B2GP-PLYP-D3(BJ)//ωB97X-D3(BJ) run on gas-phase dissociative ionization e⁻ + LaH(OEt)2 → La(OEt)2 + H⁺ + 2 e⁻ (remark: not checked against measurements) finished: thermodynamic threshold energy at 0 K = 16.22 eV
PBE0-D3(BJ)//ωB97X-D3(BJ) run on gas-phase dissociative ionization e⁻ + MoCl5(OSiMe3) → MoCl5⁺ + OSiMe3 + 2 e⁻ (remark: not checked against measurements) finished: thermodynamic threshold energy at 0 K = 11.67 eV
r2SCAN-D4//ωB97X-D3(BJ) run on dissociative electron ionisation of an isolated Y(NCO)3 molecule into Y(NCO)2⁺, neutral NCO and 2 outgoing electrons (remark: not checked against measurements) finished: thermodynamic threshold energy at 0 K = 11.46 eV
CCSD(T)//ωB97X-D3(BJ) run on gas-phase DEA reaction AlCl(NiPr2) + e⁻ → Al(NiPr2) + Cl⁻ (remark: not checked against measurements) finished: thermodynamic threshold energy at 0 K = -0.23 eV
CCSD(T)//ωB97X-D3(BJ) run on gas-phase dissociative ionization e⁻ + Co(CO)(NO)(NCMe) → Co(CO)(NO)⁺ + MeCN + 2 e⁻, NCMe: acetonitrile (remark: not checked against measurements; some of this molecule's thresholds have a large triples correction) finished: thermodynamic threshold energy at 0 K = 8.87 eV
ωB97M-V//ωB97X-D3(BJ) run on gas-phase ion-pair formation e⁻ + Pt(CO)2·C5H5N → Pt(CO)2⁻ + C5H5N⁺ + e⁻, py: pyridine (remark: not checked against measurements) finished: thermodynamic threshold energy at 0 K = 8.86 eV
CCSD(T)//ωB97X-D3(BJ) run on gas-phase dissociative ionization e⁻ + Al(CH2SiMe3)Cl2 → Al(CH2SiMe3)Cl + Cl⁺ + 2 e⁻ (remark: not checked against measurements) finished: thermodynamic threshold energy at 0 K = 18.00 eV
B2GP-PLYP-D3(BJ)//ωB97X-D3(BJ) run on the gas-phase dissociative electron attachment e⁻ + Co(vtms)(CO)2(NO) → Co(vtms)(CO)(NO)⁻ + CO, vtms: vinyltrimethylsilane (remark: not checked against measurements; the double hybrid and the other functionals disagree) finished: thermodynamic threshold energy at 0 K = 0.92 eV
ωB97M-V//ωB97X-D3(BJ) run on gas-phase dissociative ionization e⁻ + HfCl(NMe2) → HfCl + NMe2⁺ (rearranged) + 2 e⁻ (remark: not checked against measurements; the spin-orbit correction may lower a closed shell slightly too much) finished: thermodynamic threshold energy at 0 K = 9.79 eV
PBE0-D3(BJ)//ωB97X-D3(BJ) run on gas-phase dissociative ionization e⁻ + GeMe3(NiPr2) → GeMe3 + NiPr2⁺ (rearranged) + 2 e⁻ (remark: not checked against measurements) finished: thermodynamic threshold energy at 0 K = 7.60 eV
r2SCAN-D4//ωB97X-D3(BJ) run on inelastic electron scattering off gas-phase LaCl3(tetrahydrofuran) yielding the ion pair LaCl2(tetrahydrofuran)⁺ + Cl⁻, thf: tetrahydrofuran (remark: not checked against measurements) finished: thermodynamic threshold energy at 0 K = 6.88 eV
B2GP-PLYP-D3(BJ)//ωB97X-D3(BJ) run on the gas-phase ion-pair formation e⁻ + CrO2(OEt)2 → CrO(OEt)2⁺ + O⁻ + e⁻ (remark: not checked against measurements; the double hybrid and the other functionals disagree; spin-contaminated) finished: thermodynamic threshold energy at 0 K = 13.22 eV
PBE0-D3(BJ)//ωB97X-D3(BJ) run on gas-phase dissociative electron attachment e⁻ + Se(NEt2)(OH) → Se(NEt2)⁻ + OH (remark: not checked against measurements) finished: thermodynamic threshold energy at 0 K = 1.09 eV
PBE0-D3(BJ)//ωB97X-D3(BJ) run on gas-phase dissociative ionization e⁻ + HfF2(NMe2)2 → HfF2(NMe2) + NMe2⁺ (rearranged) + 2 e⁻ (remark: not checked against measurements) finished: thermodynamic threshold energy at 0 K = 9.75 eV
ωB97M-V//ωB97X-D3(BJ) run on gas-phase dissociative electron attachment e⁻ + Te(NH2)(OtBu) → Te(OtBu)⁻ + NH2 (remark: not checked against measurements) finished: thermodynamic threshold energy at 0 K = 0.56 eV
ωB97M-V//ωB97X-D3(BJ) run on the gas-phase dissociative electron attachment e⁻ + SbCl3(py) → SbCl2(py) + Cl⁻, py: pyridine (remark: not checked against measurements) finished: thermodynamic threshold energy at 0 K = -0.13 eV
CCSD(T)//ωB97X-D3(BJ) run on gas-phase electron-impact dissociative ionization ReOF4 + e⁻ → O⁺ + ReF4 + 2e⁻ (remark: not checked against measurements; a large triples correction) finished: thermodynamic threshold energy at 0 K = 19.78 eV
B2GP-PLYP-D3(BJ)//ωB97X-D3(BJ) run on gas-phase ion-pair formation e⁻ + TiH(vinyl)3 → Ti(vinyl)3⁺ + H⁻ + e⁻ (remark: not checked against measurements) finished: thermodynamic threshold energy at 0 K = 8.04 eV
PBE0-D3(BJ)//ωB97X-D3(BJ) run on gas-phase dissociative electron attachment e⁻ + SnF(hmds) → Sn(hmds)⁻ + F, hmds: bis(trimethylsilyl)amido (remark: not checked against measurements) finished: thermodynamic threshold energy at 0 K = 3.98 eV
r2SCAN-D4//ωB97X-D3(BJ) run on gas-phase ion-pair formation e⁻ + V(tBu)Cl3 → V(tBu)Cl2⁺ + Cl⁻ + e⁻ (remark: not checked against measurements) finished: thermodynamic threshold energy at 0 K = 7.73 eV
B2GP-PLYP-D3(BJ)//ωB97X-D3(BJ) run on gas-phase ion-pair formation e⁻ + TeCl(OSiMe3) → Te(OSiMe3)⁺ + Cl⁻ + e⁻ (remark: not checked against measurements) finished: thermodynamic threshold energy at 0 K = 6.96 eV
ωB97M-V//ωB97X-D3(BJ) run on the gas-phase dissociative ionization e⁻ + AlCl2(hmds) → AlCl2⁺ + hmds + 2 e⁻, hmds: bis(trimethylsilyl)amido (remark: not checked against measurements) finished: thermodynamic threshold energy at 0 K = 12.68 eV
ωB97M-V//ωB97X-D3(BJ) run on gas-phase dissociative ionization e⁻ + BCpMe2 → BCpMe⁺ + CH3 + 2 e⁻ (remark: not checked against measurements) finished: thermodynamic threshold energy at 0 K = 8.48 eV
r2SCAN-D4//ωB97X-D3(BJ) run on gas-phase dissociative electron attachment e⁻ + MgCp(OtBu) → MgCp⁻ + OtBu (remark: not checked against measurements) finished: thermodynamic threshold energy at 0 K = 3.18 eV